According to harmonic transition-state theory on optB88-vdW//rev-vdW-DF2, the reaction Ru(C6H6)(chd)* → Ru(chd)* + C6H6* on Al-terminated RuAl(100) precovered with 16.1 H per nm² (1.61 nm² cell, chd: 1,3-cyclohexadiene) (remark: the same calculation in rev-vdW-DF2 missed its lab check on clean surfaces' barriers; DFT didn't follow the whole path; may be too fast, as any rise to the separated fragments isn't counted) has a log10 of the forward rate constant in s⁻¹ (200 °C) of 0.7, a log10 of the forward rate constant in s⁻¹ (300 °C) of 2.9 and a log10 of the forward rate constant in s⁻¹ (400 °C) of 4.5.

According to r2SCAN on r2SCAN+rVV10 geometries, reacted CF2 (turned into CHF2 (with H from the slab, on N)) on silicon (100) surface (2×1) whose dimers each carry one hydrogen atom and one NH₂ group, with all the groups on the same side of the row (adsorption density 0.85 nm⁻²) (remark: other products may be lower) has a shift of the vacuum level by the adsorbate (relative to the adsorbate-free surface) of 0.48 eV.

According to RPBE, a single Sn adatom on Mo(100) (remark: the same calculation in r2SCAN+rVV10 missed its lab check on barriers) has a hopping diffusion barrier in the easiest direction of 1.201 eV and a barrier for exchange with a surface atom of 1.425 eV.

At the transition-state theory on r2SCAN+rVV10 level, a single Cu adatom at a triangular-microfacet step edge (B step) on the (111) face of Ag (remark: this method missed its lab check on barriers) shows a rate per path of descending the step by a hop (25 °C) of 63000 s⁻¹, a rate per path of descending the step by a hop (100 °C) of 2.1e+06 s⁻¹, a rate per path of descending the step by a hop (250 °C) of 1.1e+08 s⁻¹ and a rate per path of descending the step by a hop (400 °C) of 1e+09 s⁻¹.

At the transition-state theory on r2SCAN+rVV10 level, the etch step SF4(g) → F (on 3 Mo) + SF3 (near the surface, with no covalent bond to it) (SF4 breaking its S-F bond) on monolayer MoS2, with one top S in 16 missing (1.40 nm² cell) (remark: not checked against measurements; the path was followed in a higher electronic state) shows a log10 of the rate of crossing the barrier in s⁻¹ (from the gas at 1 Torr, per free site, 25 °C) of -3.8, a log10 of the rate of crossing the barrier in s⁻¹ (from the gas at 1 Torr, per free site, 250 °C) of -1.3, a log10 of the rate of crossing the barrier in s⁻¹ (from the gas at 1 Torr, per free site, 600 °C) of 0.2, a log10 of the rate constant of crossing the barrier in s⁻¹ (from the adsorbed state, 25 °C) of 2.3, a log10 of the rate constant of crossing the barrier in s⁻¹ (from the adsorbed state, 250 °C) of 6.7 and a log10 of the rate constant of crossing the barrier in s⁻¹ (from the adsorbed state, 600 °C) of 9.0.

At the PBEsol on HSE06 geometries level, an O vacancy with 2 N in place of 2 O beside it (charge +6; 1.3 Å into the amorphous In2O3 from the interface; nearest its centre are O at 2.1 Å, In at 2.3 Å and O at 2.4 Å) in a stack of a-HfO₂/a-In₂O₃ stack (remark: atoms' shifts narrowly missed their lab check; one small model of the interface; includes a wider rearrangement of the stack; an unsure alignment; atoms move off their sites) shows an initial-state O 1s binding-energy shift caused by the defect (one atom 2.1 Å from the defect's centre) of 0.39 eV, an initial-state In 3d binding-energy shift caused by the defect (one atom 2.3 Å from the defect's centre) of 0.71 eV, an initial-state O 1s binding-energy shift caused by the defect (one atom 2.4 Å from the defect's centre) of 1.06 eV, an initial-state In 3d binding-energy shift caused by the defect (one atom 2.5 Å from the defect's centre) of 0.51 eV, an initial-state O 1s binding-energy shift caused by the defect (one atom 2.5 Å from the defect's centre) of 0.65 eV and an initial-state Hf 4f binding-energy shift caused by the defect (one atom 2.8 Å from the defect's centre) of 0.08 eV.

According to RPBE//rev-vdW-DF2, SiH₂Cl₂* → SiHCl₂* + H* on Si-precovered Co/Si-terminated CoSi(100) (13.7 Si/nm²) (cell cross-section 1.17 nm^2) has a reverse activation barrier from the separately adsorbed products of 1.81 eV and an energy of the transition state relative to the gas-phase reactant of 0.81 eV.

According to r²SCAN, Ni diffusion by exchange with a vacancy in NbSi₂ (niobium disilicide) in P6₂22 (substituting for Nb, as a complex with a vacant Nb site) (remark: not checked against measurements; an upper bound; activation energies built on it missed their lab check) has a migration barrier (along [001]) of 4.54 eV, a upper bound on the migration barrier (in all three dimensions) of 4.70 eV and a top of the highest hop in which the guest moves (above the lowest guest-vacancy pair) of 2.40 eV.